Calculated properties

BaSbAsO₆ (P312)
functional: BEEF-vdW
remark: doubtful: it includes the strain energy of another functional's geometry
heat of formation: -1.84 eV atom⁻¹

VRh₄Pt₄ (I4/mmm)
functional: r²SCAN+SOC
remark: doubtful: it includes the strain energy of another functional's geometry
heat of formation: -0.30 eV atom⁻¹